Simulation summary

| formula | space group | system | method | remark | result |
|---|---|---|---|---|---|
| CdMgC₂S₆ | R-3, no. 148 | - | GGA-PBE | - | mean electron effective mass 0.51 electron masses |
| CoNiSn₂ | Pmm2, no. 25 | -1.2% strain applied along the [100] axis | MACE-MPA-0 (machine-learned potential) | doubtful: it relaxed to a cell whose proportions differ from the given one's by over 8% | volume 16.9 Å³ per atom |
| In₆As₅N | P31m, no. 157 | - | GGA-PBEsol | - | volume 25.6 Å³ per atom |
| CoNiAl | P3m1, no. 156 | - | WC | - | net magnetic moment 0.44 μB per atom |